[r2SCAN ΔSCF on r2SCAN+rVV10 geometries] Si(111), with one CH3 on each top Si atom, surface C atom (bonded to 3 H, and to F of the adsorbate; 2.5 Å above the adsorbate-free surface's top heavy atom) beside reacted ClF3 (split into ClF (with no bond to the surface), CH3F (with CH3 from the slab, with no bond to the surface) and F (on Si)), coverage 0.87 per nm² (remark: other products may be lower): C 1s binding energy (referenced to the vacuum level of the adsorbate-free surface, calibrated to one measured line) = 291.94 eV
[r²SCAN] V_As near the Al0.25Ga0.75As/GaAs(001) interface, with the Al0.25Ga0.75As pseudomorphic, 5.0 Å into the Al0.25Ga0.75As from interface 1, at a site bonded to 1 Al + 3 Ga (remark: one site in one model; a metastable level in HSE06; the defect moves or rebonds away from this site; includes a wider rearrangement of the stack; not converged with the cell's size; the same calculation in HSE06 missed its lab check): -2/-3 trap level above the GaAs valence band edge = 0.65 eV
[r2SCAN+rVV10] Si30B8O72 glass (a borosilicate with cation ratio B:Si = 4:15), reaction B-O + HCl → B-Cl + H-O of one molecule with one B-O bond, at one 1.36 Å bond picked as typical, with the attacked B bonded to 3 O, and the leaving O to 1 B and 1 Si at an angle of 149° to the bond, with the molecule beside it, before it reacts (remark: the glass is a bond-switching model): r(B_attacked–O_leaving) = 1.36 Å, distance of the molecule's chlorine atom from the attacked boron atom = 3.30 Å, Cl–H distance (Cl from the molecule, H the transferred atom) = 1.29 Å, d(O_leaving–H_transferred) = 3.80 Å
[optB88-vdW on rev-vdW-DF2 geometries] clean TiN(100) surface, ordered monolayer of the phosphonic acid C11H25O4P (R-PO(OH)2 → RPO3H* + ½ H2, R = 11-hydroxyundecyl), 4.48 molecules per nm², 2 per cell (remark: not checked against measurements; noisy by about 0.05 eV): work function of the unfunctionalized surface = 3.18 eV
[transition-state theory on r2SCAN+rVV10] amorphous phase of Si2N2O, reaction Si-N + H2S → Si-SH + H-N of one molecule with one Si-N bond, at one 1.87 Å bond picked for a low transition state and for a low product, with the attacked Si bonded to 1 O and 3 N, and the leaving N to 3 Si at angles of 89° and 153° to the bond (remark: not checked against measurements; a learned potential made the glass; a higher saddle may lie on the way; no tunnelling or back reaction): log₁₀ A (pre-exponential factor A in s⁻¹, with zero-point correction, 25 °C) = 13.4, log10 of the reaction rate constant k in s⁻¹ at 400 °C, starting from the molecular precursor state beside the bond = 4.7, decadic logarithm of the rate in s⁻¹, normalised per bond, with the dissolved molecules in equilibrium with 1 bar of gas at 400 °C = -7.1, log₁₀ A (pre-exponential factor A in s⁻¹, with zero-point correction, 400 °C) = 12.7, log10 of the reaction rate constant k in s⁻¹ at 900 °C, starting from the molecular precursor state beside the bond = 7.9, decadic logarithm of the rate in s⁻¹, normalised per bond, with the dissolved molecules in equilibrium with 1 bar of gas at 900 °C = -2.1
[PBEsol ΔSCF on HSE06 geometries] SiO2/4H-SiC (polar faces), C atom (bonded to 1 C at 1.47 Å and 3 Si at 1.70 to 1.97 Å; bonded to the added C; 5.5 Å into the 4H-SiC from the interface at the Si face (0001) of 4H-SiC) at interstitial C (charge -2; 6.6 Å into the 4H-SiC from the interface at the Si face (0001) of 4H-SiC) in a stack (remark: atoms' shifts narrowly missed their lab check; one small model of the interface): C 1s XPS chemical shift from the mean binding energy in the defect-free 4H-SiC interior = -2.33 eV, initial-state C 1s CLS vs. the mean line of the defect-free 4H-SiC interior = -2.12 eV, screening contribution to the C 1s binding-energy shift, referenced to the average peak position inside the 4H-SiC without the defect = -0.21 eV
[r2SCAN+rVV10] silicon-rich amorphous SiN:H containing 13 at.% hydrogen (modeled as Si52N56H16), reaction Si-N + HBr → Si-Br + H-N of one molecule with one Si-N bond, at one 1.74 Å bond picked for a low transition state and for a low product, with the attacked Si bonded to 2 N and 2 Si, and the leaving N to 1 H and 2 Si at angles of 113° and 138° to the bond, at the transition state (remark: the glass is a bond-switching model; the attacked bond doesn't fully break): partial charge of the attacked silicon from Bader analysis = 1.42 e, Bader charge of the leaving nitrogen = -1.85 e, Bader charge q of the Br from the incoming molecule = -0.42 e, Bader charge of the transferred hydrogen = 0.31 e
[HSE] HZO (Pc), lanthanum–magnesium defect pair (LaHf–MgHf), polar orthorhombic phase, Hf and Zr in alternate (001) planes, charge 0, spin 1/2, about C1 symmetry, nucleus: Zr with 7 O at 2.04 to 2.30 Å, 2.1 Å from the atom with the most spin (remark: a lower, rearranged state exists; the isotropic part is numerically unsure by about 3 MHz; the isotropic part lacks core polarization): ⁹¹Zr principal hyperfine coupling constant of smallest magnitude = 8.01 MHz, ⁹¹Zr hyperfine interaction tensor eigenvalue of second-largest magnitude = 9.10 MHz, ⁹¹Zr hyperfine interaction tensor eigenvalue of greatest magnitude = 10.3 MHz